First-principles data

We ran r2SCAN+rVV10 on the etch step (*Si)3SiF + H2O(g) → (*Si)2SiF(OH) + *SiH (H2O breaking the Si-Si back bond) on F-terminated Si(111) (one F per surface Si atom) (1.15 nm² surface cell) (remark: not checked against measurements) and found that its adsorption energy before reaction (negative if bound) is -0.29 eV and its reaction energy (from the separated reactants to the product) is -0.36 eV.
When the reaction O-H* + SiMe3(OMe) → O-SiMe3* + MeOH (first ligand exchange) on amorphous SiO2 surface with an OH density of 4.1 nm⁻² (1.45 nm² surface cell) is calculated with ωB97M-V//r2SCAN+rVV10 with a CCSD(T) cluster correction (remark: not checked against measurements; one patch of a glass that a learned potential made), the adsorption energy before reaction (negative if bound) is -1.09 eV, the reaction energy (from the separated reactants to the separated products) is -0.51 eV, the reaction energy (from the separated reactants to the adsorbed products, before desorption) is -0.88 eV and the desorption energy of the gaseous product is 0.37 eV.